Computed values

pristine NiSi(010) in the Pnma setting with b as the smallest lattice parameter, surface Ni atom (bonded to 6 Si, and to Ti of the adsorbate; 1.4 Å below the adsorbate-free surface's top heavy atom) beside intact adsorbed Ti(OMe)4, at a coverage of 0.89/nm² by PBEsol ΔSCF on r2SCAN+rVV10 geometries (remark: its lab check passed, but had no case like this; the thin slab distorts; the surface is metastable, as it has a lower form; partly dissociated, with a bond stretched by over 18%) → core-level Ni 2p3/2 binding-energy shift (relative to the substrate's own line) -0.24 eV